Simulation summary

| Crystal | Space group | System | Theory | Remark | Result |
|---|---|---|---|---|---|
| hexagonal Zr₂MoB₆ | P6/mmm, No. 191 | - | SCAN+rVV10 | - | average DOS within approximately ±0.4 eV of the Fermi level 0.328 states/eV per atom |
| IrPtGe | F-43m | neutral Ge-on-Pt antisite, 24-atom cell | vdW-DF3-opt1 | - | average DOS within approximately ±0.4 eV of the Fermi level 0.300 states/eV per atom |
| monoclinic ordered PtS₀.₅SeTe₀.₅ | Cm, No. 8 | - | HISS | - | average DOS within approximately ±0.4 eV of the Fermi level 0.100 states/eV per atom |
| hexagonal Co₇Pd₃ | P6̄m2, No. 187 | substitutional iron on the cobalt site (site 3 of 4), 14.3% Fe substitution | HSE | doubtful: the cell isn't fully relaxed | average DOS within approximately ±0.4 eV of the Fermi level 0.379 states/eV per atom; electron spin polarization in an energy window around E_F -40.31 %; total spin moment m_s of the cell 16.42 μB; largest on-site spin moment 3.399 μB |
| orthorhombic In₂Te | Cmcm, No. 63 | - | DFT-LDA | - | average DOS within approximately ±0.4 eV of the Fermi level 0.330 states/eV per atom |
| orthorhombic Y₄Au₃Al | Pmm2, No. 25 | - | GGA-PBEsol | - | average DOS within approximately ±0.4 eV of the Fermi level 0.846 states/eV per atom |
| tetragonal Hf₃Sc₃Ru₄Ga₂ | I4/mmm, No. 139 | - | HSE | - | average DOS within approximately ±0.4 eV of the Fermi level 0.197 states/eV per atom; arithmetic mean of the Voigt and Reuss shear moduli 91.35 GPa; aggregate Young's modulus Y (VRH) 227.7 GPa; ω_max(Γ) of the simulation cell 301.3 cm⁻¹; polycrystalline Poisson's ratio ν (Hill average) 0.246; longitudinal sound velocity v_l (polycrystalline) 5.272 km/s |
| hexagonal TiNbGaC | P6₃mc, No. 186 | - | rev-vdW-DF2 | - | average DOS within approximately ±0.4 eV of the Fermi level 0.338 states/eV per atom |
| tetragonal Ba₂RhAgN | P4/mmm, No. 123 | substitutional gold on the silver site, 1-in-6 replacement | GAM | - | average DOS within approximately ±0.4 eV of the Fermi level 0.453 states/eV per atom |
| hexagonal Mg₆ZnAl | P6̄m2, No. 187 | substitutional tin on the aluminum site, 1-in-6 replacement | optPBE-vdW | - | average DOS within approximately ±0.4 eV of the Fermi level 0.384 states/eV per atom |
| orthorhombic Rh₅Sn₃ | Cmmm, No. 65 | substitutional antimony on the tin site (8-fold site), 1-in-12 replacement | r2SCAN+SOC | - | average DOS within approximately ±0.4 eV of the Fermi level 0.478 states/eV per atom |
| orthorhombic Ca₆IrAg₅ | Cmmm, No. 65 | - | GGA-PBEsol | - | average DOS within approximately ±0.4 eV of the Fermi level 0.560 states/eV per atom |
| cubic NbO | Pm3̄m, No. 221 | substitutional rhodium on the niobium site, 16.7% Rh substitution | WC | - | average DOS within approximately ±0.4 eV of the Fermi level 0.395 states/eV per atom |
| WSi2O6 | C2/c | - | GGA-PBEsol | - | average DOS within approximately ±0.4 eV of the Fermi level 0.103 states/eV per atom |
| NiAs-type AlAs | - | substitutional tantalum on the aluminum site, 1-in-18 replacement | optB88-vdW | - | average DOS within approximately ±0.4 eV of the Fermi level 0.241 states/eV per atom |
| tetragonal LiMgWPd₉ | I4/mmm, No. 139 | - | HSE | - | average DOS within approximately ±0.4 eV of the Fermi level 0.469 states/eV per atom; ΔE_mix vs. P4/mmm Mg₂WPd₉ and P4/mmm Li₂WPd₉ 3.511 meV per atom |
| CoAl11 | P-3m1 | Pt substituting for Co, 1 in 4 | MS-PBEl | - | average DOS within approximately ±0.4 eV of the Fermi level 0.408 states/eV per atom; electron spin polarization in an energy window around E_F -2.37 %; largest on-site spin moment 0.892 μB |
| CaCu4Si3 | P4/mmm | neutral Si vacancy (5-fold site), 32-atom cell | HISS | - | average DOS within approximately ±0.4 eV of the Fermi level 0.260 states/eV per atom |
| epsilon-Ti₂N | P4₂/mnm, No. 136 | substitutional vanadium on the titanium site, 12.5% V substitution | SCAN+rVV10 | - | average DOS within approximately ±0.4 eV of the Fermi level 0.489 states/eV per atom |
| Ba3RuN3 | P63/m | neutral N interstitial, 28-atom cell | SOGGA | - | average DOS within approximately ±0.4 eV of the Fermi level 0.640 states/eV per atom |
| NbS | P3m1 | V substituting for Nb, 1 in 18 | r2SCAN+D3(BJ) | - | average DOS within approximately ±0.4 eV of the Fermi level 0.575 states/eV per atom |
| tetragonal BaAuAl₆ | P4/mmm, No. 123 | - | GGA-PBEsol | - | average DOS within approximately ±0.4 eV of the Fermi level 0.255 states/eV per atom |
| CaMg2Co9 | C2/m | - | r²SCAN | - | average DOS within approximately ±0.4 eV of the Fermi level 0.792 states/eV per atom; electron spin polarization in an energy window around E_F -64.69 %; largest on-site spin moment 1.927 μB |
| monoclinic CoRuP₂ | P2₁/m, No. 11 | - | HSE03 | - | average DOS within approximately ±0.4 eV of the Fermi level 0.216 states/eV per atom |
| SrHf2N3 | C2/m | - | HSE | - | average DOS within approximately ±0.4 eV of the Fermi level 0.217 states/eV per atom |
| cubic Y₄Sn₃ | I4̄3d, No. 220 | neutral yttrium vacancy, 28-atom simulation cell | HSE | - | average DOS within approximately ±0.4 eV of the Fermi level 0.374 states/eV per atom |
| monoclinic Ba₄Au₃ | C2/m, No. 12 | - | PBEsol+D3(BJ) | - | average DOS within approximately ±0.4 eV of the Fermi level 0.701 states/eV per atom |
| BaMn2As2O | P4/mmm | - | HSE | - | average DOS within approximately ±0.4 eV of the Fermi level 0.288 states/eV per atom; largest on-site spin moment 3.824 μB |
| 2H-NbS₂ | - | substitutional rhodium on the niobium site, 1-in-8 replacement | HSE06+D3(BJ) | - | average DOS within approximately ±0.4 eV of the Fermi level 0.304 states/eV per atom |
| LaCu4Al8 | Immm | neutral La-on-Al antisite (site 2 of 4), 26-atom cell | GGA-PBEsol | - | average DOS within approximately ±0.4 eV of the Fermi level 0.366 states/eV per atom |
| cubic Pd₅Cu₅B₂ | F4̄3m, No. 216 | - | HISS | - | average DOS within approximately ±0.4 eV of the Fermi level 0.208 states/eV per atom |
| tetragonal VPd₃Au₁₂ | P4/mmm, No. 123 | - | r²SCAN | - | average DOS within approximately ±0.4 eV of the Fermi level 0.441 states/eV per atom; electron spin polarization in an energy window around E_F 23.63 %; largest on-site spin moment 2.624 μB |